First-principles data

Te₄As₃PI₄ (space group P3m1), +0.8% [11̄00] uniaxial strain by ωB97X -> computed smallest direct gap 4.848 eV
ordered LiSnBr₀.₅Cl₂.₅ (space group P1) by DFT-HSE06 -> computed smallest direct gap 4.570 eV